BaCo$_{2}$Si$_{2}$O$_{7}$ (C2/c, no. 15) by r²SCAN+U and HSE06 -> strongest infrared line 922 cm-1, strongest infrared line's intensity 925 km/mol, total infrared intensity 7523 km/mol, highest polar longitudinal frequency 1037 cm-1
SrVTeO6 (P312), calculated at 300 K by r²SCAN -> lattice thermal conductivity 3.2 W/(m K), isotopically pure lattice thermal conductivity 3.3 W/(m K), lattice thermal conductivity in 100 nm grains 2.6 W/(m K), lattice thermal diffusivity 1.4 mm²/s, isochoric heat capacity 2.26 MJ/(m³ K), heat capacity weighted anharmonic linewidth percent of frequency 3.7
ReNCl$_{4}$ (I4, no. 79) by r²SCAN+rVV10 (remark: without LO-TO splitting) -> highest zone-center phonon frequency 1043 cm⁻¹
AgAl$_{5}$Se$_{8}$ (P$\bar{4}$2m, no. 111), at 300 kelvin by r²SCAN+rVV10 -> frequency below which heat is carried (50%) 47 cm-1, frequency below which heat is carried (90%) 114 cm-1